Simulation summary

A15 Mo3Ge in #223, substitutional Zn on the Mo site (Zn_Mo), 1 in every 24 substituted
functional: WC
D(E) averaged from about 0.4 eV below to about 0.4 eV above E_F: 0.532 states/eV per atom

Cu1 Rh2 Sc4 Zn1 in #166, neutral Sc vacancy defect (v_Sc) (8-fold site), relative to the pure elements, supercell of 32 atoms
functional: r²SCAN
formation energy E_f: 2.4 eV

Hf1 P2 Sc1(110) surface in #141, 3.7 Å thick film
functional: LDA
remark: doubtful: it includes the strain energy of another functional's geometry
surface energy per unit area: 1.8 J m-2

N1 Ni6 Pd2, (111)-cut slab, thickness ≈ 8 Å, indices referred to the ordered cell
functional: HSE06
computed band gap: 0.0 eV

Pt1 Se1 Te1(010) surface in #11, 5.9 Å thick film
functional: r²SCAN
E_vac − E_F: 5.2 eV

VMn3Te8, Cr substituting for Mn in a sheet, 1 in 9
functional: r2SCAN+rVV10
remark: doubtful: it includes the strain energy of another functional's geometry
energy of substitution: 0.1 eV

Au1 Cl1 I2 Rb4 in #10, neutral I vacancy defect (v_I) (site 2 of 2), cell size N_atoms = 32
functional: r2SCAN+D3(BJ)
total spin magnetic moment of the cell: 1 Bohr magnetons
highest spin moment of any atom: 0.021 Bohr magnetons

CaAl2Te4 in I422, (100) surface, 16.0 Å film
functional: sX-LDA
CBM depth below vacuum: 4.2 eV

Ge2 Mg3 O8 Zn1 in #166
functional: HSE06
computed max. energy gap near E_F: 4.385 eV
computed highest occupied to lowest unoccupied eigenvalue gap: 4.385 eV

Nb2WSi3Ge3 in C2
functional: HSE06
ΔE_f: -0.4 eV atom⁻¹

Hf2Zr6SiCN4 in C2
functional: r²SCAN
calculated density: 7.848 g/cc
average nearest-neighbor distance ⟨d_NN⟩: 2.242 Å
lattice parameter along the a axis: 6.641 Å
cell parameter along the b axis: 9.498 Å
c-axis lattice parameter: 6.712 Å
β (conventional cell): 90.03 °

Ag1 F2 H1(11-20) surface in #166, 5.5 Å thick film
functional: HSE06@PBE
computed band gap: 4.1 eV